Simulation summary

According to BEEF-vdW on rev-vdW-DF2 geometries, an ordered monolayer of the thiol C11H24OS (R-SH → RS* + H*, R = 11-hydroxyundecyl, H* on a surface anion) on pristine (1̄11) facet of monoclinic-phase ZrO₂ (remark: not checked against measurements; a small difference, which magnifies errors; at one density or more, protons moved, so the layer isn't quite the equation's product) has a reaction energy per additional molecule as coverage goes from 2.25 to 4.51 nm⁻² (negative if favourable) of -0.9 eV.
At the optB88-vdW on rev-vdW-DF2 geometries level, an ordered monolayer of C6H6O (R-OH → RO* + H*, R = phenyl, H* on a surface anion) on bare rutile TiO₂(110) (remark: not checked against measurements; sensitive to the slab's thickness; a small difference, which magnifies errors) shows a reaction energy per additional molecule as coverage goes from 2.61 to 3.49 nm⁻² (negative if favourable) of -1.5 eV.